First-principles data

Compound; Space group; Functional; Result; experiment
NaCl-type TlBr; -; r2SCAN; "crystallographic density Dx 6.32 g/cm³; E_hull (compound itself excluded from the hull) -179 meV/atom; E_coh 2.68 eV/atom"; TlBr (Pm-3m): density 7.5 g/cm³ (298 K), cohesive energy 2.4 eV per atom
Sn2Ba; P-3m1; PBE; "crystallographic density Dx 5.69 g/cm³; E_hull (compound itself excluded from the hull) -14 meV/atom; E_coh 3.34 eV/atom; density of states at the Fermi level 0.05 per eV per atom"; -
L12 Al3Sc; -; r²SCAN+rVV10; "crystallographic density Dx 3.08 g/cm³; E_hull (compound itself excluded from the hull) -85 meV/atom; E_coh 4.35 eV/atom; density of states at the Fermi level 0.30 per eV per atom"; density 3.032 g/cm³ (X-ray density)
ErCr4Al8; I4/mmm; r2SCAN; "crystallographic density Dx 4.69 g/cm³; E_hull (compound itself excluded from the hull) 0 meV/atom; density of states at the Fermi level 0.29 per eV per atom"; -
Al2BeCdSe5; P1; r²SCAN+rVV10; "crystallographic density Dx 4.48 g/cm³; E_hull (compound itself excluded from the hull) 36 meV/atom; E_coh 3.83 eV/atom"; -
orthorhombic Bi2Se3; Pnma; r²SCAN+rVV10; "crystallographic density Dx 7.65 g/cm³; E_hull (compound itself excluded from the hull) 11 meV/atom; E_coh 3.07 eV/atom"; Bi2Se3 (R-3m): density 7.7 g/cm³ (293 K), cohesive energy 2.62 eV per atom (heats of formation)
Rh2LaBaSi2; Pmma; r²SCAN+rVV10; "crystallographic density Dx 6.71 g/cm³; E_coh 5.17 eV/atom; density of states at the Fermi level 0.729 per eV per atom"; -
LiAsClF5; P1; r²SCAN+rVV10; "crystallographic density Dx 3.18 g/cm³; E_hull (compound itself excluded from the hull) 50 meV/atom; E_coh 3.62 eV/atom"; -
ZnYRbTe3; Cmcm; r²SCAN+rVV10; "crystallographic density Dx 5.10 g/cm³; E_hull (compound itself excluded from the hull) -2 meV/atom; E_coh 3.68 eV/atom"; -
Ba5Te2O11; C2/m; r²SCAN+rVV10; "crystallographic density Dx 6.33 g/cm³; E_hull (compound itself excluded from the hull) 21 meV/atom; E_coh 5.11 eV/atom"; -
Cu3I2Cl; P2_1/c; r²SCAN+rVV10; "crystallographic density Dx 5.52 g/cm³; E_coh 3.05 eV/atom"; -
ZnK2P2O6; P-42_1m; r2SCAN; "crystallographic density Dx 3.06 g/cm³; E_hull (compound itself excluded from the hull) 69 meV/atom; E_coh 4.67 eV/atom"; -